Crystal & Symmetry & Method & Result \\
\hline
Mg2FeRh4Sn & P4/mmm & r²SCAN & electrons per atom (filled shells, Sn 5p) 2.9; band centre from the Fermi level (filled shells, Sn 5p) -4.16 eV \\
C11H9NO4 & P-1 & r2SCAN+rVV10 & electrons per atom (filled shells, C 2p) 2.6; band centre from the valence band top (filled shells, C 2p) -5.55 eV; electrons per atom (filled shells, H 1s) 0.6; band centre from the valence band top (filled shells, H 1s) -6.89 eV; electrons per atom (filled shells, O 2p) 4.6; band centre from the valence band top (filled shells, O 2p) -5.28 eV \\
LaYCu4 & Immm & r²SCAN & electrons per atom (filled shells, La 5d) 2.5; band centre from the Fermi level (filled shells, La 5d) -2.41 eV; electrons per atom (filled shells, La 4f) 0.2; band centre from the Fermi level (filled shells, La 4f) -1.96 eV; electrons per atom (filled shells, Y 4d) 2.1; band centre from the Fermi level (filled shells, Y 4d) -2.23 eV \\
AuCuRb$_{4}$As$_{2}$ & C2/m, #12 & r2SCAN+rVV10 & electrons per atom (filled shells, As 4s) 1.7; band centre from the valence band top (filled shells, As 4s) -9.92 eV; electrons per atom (filled shells, As 4p) 4.5; band centre from the valence band top (filled shells, As 4p) -1.53 eV \\
GaCa$_{2}$SbP & P2$_{1}$/m, #11 & r2SCAN+rVV10 & electrons per atom (filled shells, Ga 4s) 1.2; band centre from the Fermi level (filled shells, Ga 4s) -7.27 eV; electrons per atom (filled shells, Ga 4p) 2.4; electrons per atom (filled shells, Sb 5s) 1.6; band centre from the Fermi level (filled shells, Sb 5s) -9.45 eV; electrons per atom (filled shells, Sb 5p) 4.0 \\
Pd$_{5}$NbAs & P4/mmm, #123 & r²SCAN & electrons per atom (filled shells, Nb 4d) 3.9; band centre from the Fermi level (filled shells, Nb 4d) -3.43 eV; electrons per atom (filled shells, Pd 4d) 9.2; band centre from the Fermi level (filled shells, Pd 4d) -3.87 eV; electrons per atom (filled shells, As 4s) 1.6; band centre from the Fermi level (filled shells, As 4s) -12.18 eV \\
Pt$_{2}$Pd$_{4}$La$_{2}$Si & I4/mmm, #139 & r²SCAN & electrons per atom (filled shells, La 5d) 2.0; band centre from the Fermi level (filled shells, La 5d) -3.50 eV; electrons per atom (filled shells, La 4f) 0.2; band centre from the Fermi level (filled shells, La 4f) -2.89 eV; electrons per atom (filled shells, Pd 4d) 9.3; band centre from the Fermi level (filled shells, Pd 4d) -3.34 eV \\
In$_{2}$Pd$_{4}$Ba$_{3}$ & C2/m, #12 & r²SCAN & electrons per atom (filled shells, In 5p) 2.4; band centre from the Fermi level (filled shells, In 5p) -2.19 eV \\